Calculated properties

At the transition-state theory on HSE06-D3(BJ)//r²SCAN+rVV10 level, the reaction O-[C3H9Si]* + ZrCl4 → O-ZrCl3* + [C3H9Si]Cl at a full inhibitor layer of (dimethylamino)trimethylsilane (bound by SiMe3(NMe2) + H* → SiC3H9* + C2H7N; 2.5 per nm²), less one molecule per cell, on amorphous HfO$_{2}$ with 6.7 OH/nm² (supercell area 1.19 nm², p$_{gas}$ = 10 Pa) (remark: not checked against measurements; one patch of a glass that a learned potential made; with estimated vibrations) shows a lg(k/s⁻¹) for the reaction starting from the adsorbed state, 250 °C of -9.7.
According to transition-state theory on ωB97M-V//r²SCAN+rVV10, the reaction O-[C6H15Si]* + HfCl4 → O-HfCl3* + [C6H15Si]Cl at a full inhibitor layer of (tert-butyl)(dimethylamino)dimethylsilane (bound by SiMe2(tBu)(NMe2) + H* → SiC6H15* + C2H7N; 2.1 per nm²) on amorphous SiO$_{2}$ with 4.1 OH/nm² (supercell area 1.45 nm², p$_{gas}$ = 10 Pa) (remark: not checked against measurements; one patch of a glass that a learned potential made; the slab has a lower form; with estimated vibrations) has a lg(k/s⁻¹) for the reaction starting from the adsorbed state, 250 °C of -9.0.
According to transition-state theory on rev-vdW-DF2//r²SCAN+rVV10, the reaction RuCpEt(CO)2 → Ru(C5H5)(CO)2* + Et* (RuCpEt(CO)2 = dicarbonyl(cyclopentadienyl)(ethyl)ruthenium) at a full inhibitor layer of butanethiol (bound by BuSH → C4H9S* + ½ H2; 5.6 per nm²), less one molecule per cell, on pristine (100) surface of TiN (supercell area 1.78 nm², p$_{gas}$ = 10 Pa) (remark: not checked against measurements; from a constrained structure, not a true saddle; its electronic state is in doubt; the inhibitors move aside, over an unknown barrier; the reference layer relaxed to a lower form; with estimated vibrations) has a lg(k/s⁻¹) for the reaction starting from the adsorbed state, 250 °C of -25.4.
According to transition-state theory on rev-vdW-DF2//r²SCAN+rVV10, the reaction [C8H20NSi]* + HfCl4 → Cl* + [C8H20NSi]HfCl3* at a full inhibitor layer of butyl(dimethylamino)dimethylsilane (bound by SiMe2(nBu)(NMe2) → SiC8H20N* + ½ H2; 2.0 per nm²) on bare W(110) (1.48 nm² cell, gas at 10 Pa) (remark: not checked against measurements; from a constrained structure, not a true saddle; with estimated vibrations) has a lg(k/s⁻¹) for the reaction starting from the adsorbed state, 250 °C of 0.6.
At the transition-state theory on rev-vdW-DF2//r²SCAN+rVV10 level, the reaction [C8H17S]* + RuO4 → [C8H17S]ORuO3* at a full inhibitor layer of 1-octanethiol (bound by OctSH → C8H17S* + ½ H2; 5.7 per nm²) on bare Ru(0001) (1.57 nm² cell, gas at 10 Pa) (remark: not checked against measurements; from a constrained structure, not a true saddle; the adsorbed precursor is ionized, so this holds only at about one per cell; the top may be a constrained point on the way into the layer; with estimated vibrations) shows a lg(k/s⁻¹) for the reaction starting from the adsorbed state, 250 °C of -0.6.
At the transition-state theory on optB88-vdW//r²SCAN+rVV10 level, the reaction HfCl4 → HfCl3* + Cl* at a full inhibitor layer of phenylphosphonic acid (bound by PhPO3H2 → PC6H6O3* + ½ H2; 4.7 per nm²), less one molecule per cell, on clean Cu(111) (supercell area 1.48 nm², p$_{gas}$ = 10 Pa) (remark: not checked against measurements; from a constrained structure, not a true saddle; the inhibitors move aside, over an unknown barrier; the rate leaves out the wait in a deeper state, so may be far too fast; the top may be a constrained point on the way into the layer; with estimated vibrations) shows a lg(k/s⁻¹) for the reaction starting from the adsorbed state, 250 °C of 7.9.